Q: What does r2SCAN+rVV10 give for CsMn2AsS (I4mm, #107)?
A: The calculated density is 4.68 g/cm^3, the E_compound − E_competing phases is -35 meV atom⁻¹ and the atomization energy per atom is 3.74 eV atom⁻¹.

Task: estimate the DFT (r2SCAN) result for Mn4Ni3Sb4 (P-43m, #215).
Answer: calculated density 7.31 g/cm^3, E_compound − E_competing phases 35 meV atom⁻¹, atomization energy per atom 3.69 eV atom⁻¹ and DOS(EF) 0.29 per eV per atom

Task: estimate the DFT (r2SCAN) result for MgIr5Al2B2 (Cmmm, #65).
Answer: calculated density 13.41 g/cm^3, E_compound − E_competing phases 86 meV atom⁻¹, atomization energy per atom 6.30 eV atom⁻¹ and DOS(EF) 0.18 per eV per atom

Task: estimate the r2SCAN+rVV10 result for ordered HgI0.5Br1.5 (P2_1, #4).
Answer: calculated density 6.35 g/cm^3 and atomization energy per atom 1.72 eV atom⁻¹

Experiment gives BiRhTe (pyrite type) a density of 10.61 g/cm³ (298 K, X-ray density).
Q: What does DFT (r2SCAN) give for BiRhTe (P2_13, #198)?
A: The calculated density is 10.30 g/cm^3, the E_compound − E_competing phases is -75 meV atom⁻¹ and the atomization energy per atom is 3.75 eV atom⁻¹.

Q: What does r2SCAN+U give for Cs2CrBr4 (I4/mmm)?
A: The calculated density is 3.44 g/cm^3 and the E_compound − E_competing phases is 24 meV atom⁻¹.

Task: estimate the DFT-PBE result for Cu3NbMoO7 (R3m) (no spin).
Answer: calculated density 1.11 g/cm^3 and atomization energy per atom 5.31 eV atom⁻¹

Task: estimate the r2SCAN+rVV10 result for NaBe4P3 (P4/mmm).
Answer: calculated density 2.16 g/cm^3, E_compound − E_competing phases 35 meV atom⁻¹ and atomization energy per atom 3.83 eV atom⁻¹

Task: estimate the DFT (r2SCAN) result for Sr2Pt9Au8 (R-3m).
Answer: calculated density 16.45 g/cm^3, atomization energy per atom 4.66 eV atom⁻¹ and DOS(EF) 0.523 per eV per atom

Q: What does DFT-PBE give for Tm2Ir5B2 (R-3m, #166)?
A: The calculated density is 16.29 g/cm^3, the E_compound − E_competing phases is -19 meV atom⁻¹ and the DOS(EF) is 0.37 per eV per atom.

Q: What does r2SCAN+U give for CuVF7 (P-1)?
A: The calculated density is 3.64 g/cm^3 and the E_compound − E_competing phases is 42 meV atom⁻¹.

Q: What does r2SCAN+rVV10 give for Rb2Zn3Ga3As6 (R32, #155)?
A: The calculated density is 4.99 g/cm^3, the E_compound − E_competing phases is 27 meV atom⁻¹, the atomization energy per atom is 2.88 eV atom⁻¹ and the DOS(EF) is 0.26 per eV per atom.

Q: What does DFT (r2SCAN) give for Na3Sn2NbN4 (P-3m1, #164)?
A: The calculated density is 5.06 g/cm^3 and the atomization energy per atom is 3.99 eV atom⁻¹.

Q: What does DFT (r2SCAN) give for Re4Os5Pd (Amm2, #38)?
A: The calculated density is 20.96 g/cm^3, the atomization energy per atom is 7.53 eV atom⁻¹ and the DOS(EF) is 0.64 per eV per atom.

Task: estimate the r2SCAN+U result for Tl2CdCoF6 (P4/mmm, #123).
Answer: calculated density 7.39 g/cm^3 and E_compound − E_competing phases 4 meV atom⁻¹

Task: estimate the DFT-PBE result for WCrB (P-62m).
Answer: calculated density 12.62 g/cm^3, atomization energy per atom 6.61 eV atom⁻¹ and DOS(EF) 0.45 per eV per atom

Q: What does DFT (r2SCAN) give for LiAgO (I4/mmm, #139)?
A: The calculated density is 5.49 g/cm^3, the E_compound − E_competing phases is -6 meV atom⁻¹ and the atomization energy per atom is 3.55 eV atom⁻¹.

In experiments on BaAl2O4 (P63), the density is 3.99 g/cm³.
Task: estimate the DFT (r2SCAN) result for BaAl2O4 (P6322).
Answer: calculated density 4.06 g/cm^3

Task: estimate the DFT (r2SCAN) result for LiCuP2O6 (C2/c).
Answer: calculated density 3.45 g/cm^3 and atomization energy per atom 4.99 eV atom⁻¹

Q: What does DFT (r2SCAN) give for LaIr2Sn2 (P4/nmm, #129)?
A: The calculated density is 11.53 g/cm^3, the E_compound − E_competing phases is -23 meV atom⁻¹, the atomization energy per atom is 5.62 eV atom⁻¹ and the DOS(EF) is 0.53 per eV per atom.

Task: estimate the DFT (r2SCAN) result for TcMn6Ir6 (I4/mmm, #139).
Answer: calculated density 14.62 g/cm^3, atomization energy per atom 5.67 eV atom⁻¹ and DOS(EF) 0.537 per eV per atom

Q: What does r2SCAN+U give for ScInF6 (R-3)?
A: The calculated density is 3.73 g/cm^3.

Task: estimate the DFT (r2SCAN) result for K2PtC2 (P-3m1).
Answer: calculated density 4.16 g/cm^3, E_compound − E_competing phases -56 meV atom⁻¹ and atomization energy per atom 4.70 eV atom⁻¹

Task: estimate the DFT (r2SCAN) result for Zr5BeIn3 (P63/mcm).
Answer: calculated density 7.08 g/cm^3, E_compound − E_competing phases 16 meV atom⁻¹ and atomization energy per atom 4.74 eV atom⁻¹